Calculated properties

PET-OMat-S (machine-learned potential) predicts that SnCdAsSb (R3m) (+3% strain applied along the [0001] axis) has a wavenumber of the lowest-lying optical phonon at the Brillouin zone centre (negative if imaginary) of 36.66 cm-1. PBEsol predicts that Cu$_4$S$_3$O (I$\bar{4}$2m) has a wavenumber of the lowest-lying optical phonon at the Brillouin zone centre (negative if imaginary) of 88.88 cm-1. PBEsol predicts that SnMgLi$_2$Se$_4$ (I$\bar{4}$) has a wavenumber of the lowest-lying optical phonon at the Brillouin zone centre (negative if imaginary) of 60.35 cm-1. HSE06 predicts that Mn$_2$YSi$_2$ (I4/mmm) (remark: doubtful) has a wavenumber of the lowest-lying optical phonon at the Brillouin zone centre (negative if imaginary) of 154.0 cm-1.